First-principles data

Calculations on the gas-phase reaction SiMe(OMe)3 + NH3 → Si(NH2)(OMe)3 + CH4 with ωB97M-V//PBE0-D3(BJ) (remark: not checked against measurements; the barrier from the reactants' complex may be much higher) yield a one-step activation enthalpy at 298 K relative to the separated reactants of 204.7 kJ mol⁻¹, an activation Gibbs energy ΔG‡ at 298 K and 1 bar for a single step, with separated reactants as the zero of energy of 257 kJ mol⁻¹, an activation Gibbs energy ΔG‡ at 500 K and 1 bar for a single step, with separated reactants as the zero of energy of 291 kJ mol⁻¹ and an activation Gibbs energy ΔG‡ at 700 K and 1 bar for a single step, with separated reactants as the zero of energy of 323 kJ mol⁻¹.